Computed values

| compound | space group | system | theory | result |
|---|---|---|---|---|
| ordered CaSe0.8Te0.2 | I4/m, No. 87 | - | r2SCAN | calculated largest energy gap near the Fermi level 2.361 eV; calculated energy separation between the highest filled and lowest empty states 2.361 eV |
| V2WSi2 | - | (100) film, about 10 Å thick (on the ordered crystal's own axes), with Ta for the outermost V | HSE06 | density of electronic states g(E) within roughly 0.2 eV on either side of the Fermi level 0.363 states/eV per atom |